Simulation summary

Compound & Space group & System & Method & Remark & Electron effective mass m* [m_e] & measured \\
\hline
BIT & No. 12 & -0.8% biaxial strain in the (001) plane & LDA & - & 0.41 & - \\
hexagonal InGaO3 & P63/mmc & - & mBJ & - & 0.31 & - \\
8H-carborundum & No. 186 & +0.8% biaxial strain in the (10-10) plane & GFN1-xTB (tight binding) & doubtful & 0.53 & unstrained SiC (phase not stated): electron mass 0.6 m_e \\
scandium bismuth oxide (ScBiO4) & No. 82 & - & PBEsol & doubtful & 2.86 & - \\
Pb2MgSe2Te & No. 164 & +2.4% uniaxial strain along [0001] & PBE & - & 0.22 & - \\
strontium lead titanium oxide (SrPbTi2O6) & No. 123 & +2% biaxial strain in the (001) plane, other dimensions held & LDA & - & 0.61 & - \\
Ge2SeTe & - & sheet, +2% uniaxial strain in its plane, at right angles to a shortest lattice vector, other dimensions held & r2SCAN+rVV10 & - & 0.60 & - \\
Al2TeSe & - & 2D sheet & PBEsol & - & 0.43 & - \\
LuGa2AlSe6 & R3 & - & LDA & - & 0.08 & - \\
β-trisilicon tetranitride & - & +2.4% uniaxial strain along [1-100], other dimensions held & PBEsol & doubtful & 0.50 & Si3N4 (amorphous): electron mass 0.5 m_e (film, approximate value) \\
TiSi4C5 & R3m & - & GFN1-xTB (tight binding) & - & 1.71 & - \\
AlB3N4 & Imm2 & - & PBE+D3(BJ) & doubtful & 0.94 & - \\
WMoSSe3 & No. 156 & +2% uniaxial strain along [11-20], other dimensions held & PBE+D3(BJ) & - & 0.73 & - \\
magnesium zinc cadmium selenide (MgZn4CdSe6) & No. 5 & - & PBEsol & - & 0.10 & - \\
Cd2Zn6S5Se3 & P3m1 & - & PBEsol & - & 0.12 & - \\
Pb3Zn3STe5 & P3m1 & - & r²SCAN & - & 0.49 & - \\
AlB5N6 & No. 38 & - & LAK & - & 0.67 & - \\
Pb4Zn2SeTe5 & No. 6 & -1% uniaxial strain along [100] & PBE & doubtful & 0.39 & - \\
rock-salt AgCl & Fm-3m & +3% shear strain between [001] and [110] & GFN1-xTB (tight binding) & - & 0.74 & unstrained AgCl (Fm-3m): electron mass 0.43 m_e (polaron mass, cyclotron resonance) \\
barium lead zirconium oxide (BaPbZr2O6) & No. 107 & - & PBEsol & - & 0.57 & - \\
Ga4TeSe3 & P3m1 & +0.5% uniaxial strain along [0001] & r2SCAN+D3(BJ) & - & 0.12 & - \\
Ca3PF3 & Pm-3m & - & LDA & - & 0.45 & - \\
rubidium hexafluoroantimonate & No. 148 & +2.4% biaxial strain in the (10-10) plane, other dimensions held & PBEsol & - & 0.87 & - \\
WMoS2Se2 & No. 187 & - & PBE & - & 0.63 & - \\
Y2Sc2AlInN6 & No. 10 & -4.5% biaxial strain in the (001) plane, other dimensions held & PBEsol & doubtful & 0.32 & - \\
Lu2Si2O7 & C2/m & +2% biaxial strain in the (010) plane, other dimensions held & PBEsol & - & 0.44 & - \\
scandium gallium nitride (ScGaN2) & No. 156 & on the lattice of InGaN2 & PBEsol+SOC & - & 0.21 & - \\
GeSi5N8 & No. 6 & +3% biaxial strain in the (001) plane & GFN1-xTB (tight binding) & - & 1.04 & - \\
SnGe3O8 & No. 71 & - & PBEsol & - & 0.21 & - \\
1:2 ordered perovskite barium magnesium niobium oxide & - & at 10 GPa & GLLB-SC & - & 0.87 & - \\
zinc gallium aluminum oxide (Zn2GaAl3O8) & No. 166 & - & mBJ & - & 0.40 & - \\
lithium copper chloride (LiCuCl2) & No. 166 & at 9 GPa & r2SCAN+D3(BJ) & - & 0.77 & - \\